Calculations on an O atom (bonded to 2 In and 1 Ga; 3.55 Å from the defect) at interstitial H (charge +1; as a hydroxyl; nearest metals Ga at 2.5 Å, In at 2.7 Å, In at 2.7 Å, In at 2.8 Å and Zn at 3.1 Å) in low-density amorphous InGaZnO4 (5.53 g/cm³) with LAK on r2SCAN geometries (remark: such values missed their lab check; a learned potential made the glass) yield a ¹⁷O quadrupole coupling C_Q (eQV_zz/h) of 4.21 MHz.
With LAK on r2SCAN geometries, we obtain for an O atom (bonded to 1 In, 1 Ga and 2 Zn; 2.81 Å from the defect) at an O vacancy holding one H (charge -1; as H on metal; the missing O was bonded to 1 Ga and 2 Zn; nearest metals Zn at 1.6 Å, Ga at 1.6 Å, Zn at 2.2 Å, Zn at 2.6 Å and In at 3.3 Å) in amorphous indium gallium zinc oxide with an atomic ratio of In:Ga:Zn = 2:1:1 (remark: such values missed their lab check; a learned potential made the glass; the structure isn't a minimum in HSE06; it may ionize in a larger cell; metals trap two of the electrons, and in HSE06 such forms are almost never as stable as charge +1) a ¹⁷O quadrupole coupling C_Q (eQV_zz/h) of 3.68 MHz.